Simulation summary

DFT-PBEsol run on tetragonal CdZnSe2 (No. 115) finished: V/N = 25.2 Å³ per atom